First-principles data

Q: What does vdW-DF-C09 give for Ir substituting for Nb (IrNb) in KNbO3 (Pm) (1 in 6)?
A: The total magnetization of the cell is 2 μ_B and the maximum atom-resolved spin moment is 0.932 μ_B.

Q: What does optB88-vdW give for a RuCu5(100) slab (C2/m) (11.5 Å film)?
A: The N(E) within ~0.2 eV of EF is 0.514 states/eV per atom.

Task: estimate the DFT-PBEsol result for Re substituting for W (ReW) in δ-WN (P-6m2) (1 in 18).
Answer: N(E) within ~0.4 eV of EF 0.447 states/eV per atom

Task: estimate the DFT (r2SCAN) result for a MgHfIr2(110) slab (Fm-3m) (4.5 Å film) (remark: doubtful).
Answer: N(E) within ~0.2 eV of EF 0.344 states/eV per atom

Q: What does HISS give for Bi substituting for Ge in a sheet of TaGeTe4 (1 in 6) (remark: doubtful: the cells may differ in a second way, such as a distortion that only some of them made, so their differences needn't come from the stated change)?
A: The N(E) within ~0.4 eV of EF is 0.176 states/eV per atom.

Q: What does DFT (LDA) give for BaSrIn (F-43m)?
A: The N(E) within ~0.2 eV of EF is 1.319 states/eV per atom and the average electron speed at the Fermi level is 2.150 10⁵ m/s.

Task: estimate the PBEsol+SOC result for V substituting for Ti in Ba2ZrTiO6 (Fm-3m) (1 in 4).
Answer: total magnetization of the cell 0.999 μ_B, maximum atom-resolved spin moment 0.840 μ_B and maximum on-site orbital magnetic moment (absolute value) 0.112 μ_B

Task: estimate the DFT (r2SCAN) result for Cd substituting for Cu (CdCu) in Sr3Ni4Cu4 (I-42m) (1 in 12).
Answer: unit cell dimension a 7.432 Å, length of lattice vector c 7.430 Å, ⟨d⟩ from the doped site to its 4 NNs 2.589 Å and ΔV_atom/V_atom 1.807 %

Q: What does DFT (r2SCAN) give for Pd substituting for Ni (PdNi) (site 2 of 2) in RuNi4Si10 (C2/m) (1 in 12)?
A: The unit cell dimension a is 6.647 Å, the b-axis length is 3.846 Å, the length of lattice vector c is 16.04 Å, the ⟨d⟩ from the doped site to its 8 NNs is 2.462 Å and the ΔV_atom/V_atom is 1.489 %.

Q: What does DFT (r2SCAN) give for a Pt2Cu(100) slab (Pnma) (7.6 Å film)?
A: The E_surf is 2.06 J/m^2.

Task: estimate the DFT (r2SCAN) result for a Ni3Ga2Al(110) slab (P4/mmm) (6.1 Å film).
Answer: calculated band-gap energy 0.00 eV

Task: estimate the MACE-MPA-0 (machine-learned potential) result for CuSn3O4 (I4mm) (remark: doubtful: it includes the strain energy of another functional's geometry).
Answer: energy relative to the composition-weighted average of SnO and CuO in their P4/nmm forms -5.791 meV/atom

Task: estimate the DFT (r2SCAN) result for Re3Fe3Ga2 (Pmmm).
Answer: mean atomic volume 13.5 A^3/atom

Task: estimate the DFT-PBEsol result for Y4Co2NiGa (Pmm2).
Answer: average distance from Ni to its 2 nearest neighbors 2.406 Å

Q: What does PBEsol+DMFT give for neutral antisite Ga on the Cr sublattice (GaCr) in Ti2Cr2GaS8 (Imm2) (26-atom cell)?
A: The largest lasting magnetic moment of any d shell in the paramagnetic regime is 3.003 μ_B and the maximum instantaneous local moment of a d shell is 3.251 μ_B.

Task: estimate the DFT (r2SCAN) result for a neutral La vacancy (site 2 of 3) in La3LuO6 (Pm) (30-atom cell).
Answer: calculated widest band gap in the vicinity of the Fermi level 2.830 eV and calculated E_LUMO − E_HOMO 0.448 eV

Task: estimate the DFT-PBEsol result for a ZrIn2Al(100) slab (I4/mmm) (8.2 Å film).
Answer: E_surf 1.46 J/m^2

Q: What does r²SCAN+rVV10 give for a SrNiIn4(110) slab (Cmcm) (8.6 Å film)?
A: The work function is 3.47 eV.

Q: What does DFT (r2SCAN) give for a BaSrGe3(001) slab (Cmcm) (8.4 Å film)?
A: The E_surf is 0.53 J/m^2.

Q: What does PBEsol+DMFT give for Cr substituting for Al (CrAl) (next to 9 Al and 3 Mn) in γ2-Mn5Al8 (1 in 16)?
A: The largest lasting magnetic moment of any d shell in the paramagnetic regime is 2.149 μ_B and the maximum instantaneous local moment of a d shell is 2.805 μ_B.

Task: estimate the hybrid DFT (HSE06) result for a neutral Te monovacancy (VTe) (next to 3 Bi) in Ge2Bi2STe4 (R3m) (36-atom cell, from the pure elements) (remark: doubtful: it includes the strain energy of another functional's geometry).
Answer: formation enthalpy 1.36 eV

Task: estimate the hybrid DFT (HSE06) result for a NbPt3(100) slab (Pmmn) (6.8 Å film).
Answer: N(E) within ~0.2 eV of EF 0.291 states/eV per atom

Q: What does DFT (r2SCAN) give for Ir substituting for W (IrW) in hP12-WB2 (1 in 16)?
A: The unit cell dimension a is 3.005 Å, the length of lattice vector c is 14.03 Å, the ⟨d⟩ from the doped site to its 10 NNs is 2.409 Å and the ΔV_atom/V_atom is 0.122 %.

Q: What does DFT (r2SCAN) give for Ba3Hf2ZrP6 (C2/m)?
A: The mean atomic volume is 24.7 A^3/atom.

Q: What does r²SCAN+D3(BJ)-ATM give for Ba substituting for Sr (BaSr) in SrTaNO2 (I4cm) (1 in 8)?
A: The energy of substitution is 0.38 eV.

Q: What does DFT-PBEsol give for MnFe2Ga (Fm-3m) (remark: not the ground state)?
A: The unit cell dimension a is 5.612 Å, the density ρ is 8.880 g/cm³, the mean nearest-neighbour (NN) spacing is 2.430 Å and the shortest interatomic distance is 2.430 Å.

Q: What does r²SCAN+SOC give for a Mg2LaPd2(100) slab (I4/mmm) (4.1 Å film) (remark: doubtful: it includes the strain energy of another functional's geometry)?
A: The E_surf is 1.03 J/m^2.

Q: What does DFT (r2SCAN) give for a Rh2PdSn(100) slab (I4/mmm) (6.1 Å film)?
A: The E_surf is 1.69 J/m^2.

Task: estimate the HSE12 result for RaSr2F6 (I4/mmm).
Answer: calculated band-gap energy 8.56 eV

Task: estimate the DFT (r2SCAN) result for a neutral Sc monovacancy (VSc) in ScPd5Si (P4/mmm) (28-atom cell, from the pure elements).
Answer: formation enthalpy 5.09 eV

Task: estimate the DFT (r2SCAN) result for neutral antisite Nb on the Mo sublattice (NbMo) (next to 8 W) in Nb2W4Mo3 (P-3m1) (36-atom cell).
Answer: average outward breathing displacement of the defect's nearest neighbours 0.022 Å and maximum displacement of a host atom from its unrelaxed position 0.022 Å

Q: What does HISS give for neutral antisite Sc on the Rh sublattice (ScRh) (4-fold site) in Sc2Rh5CuB2 (P4/mbm) (40-atom cell)?
A: The N(E) within ~0.4 eV of EF is 0.303 states/eV per atom.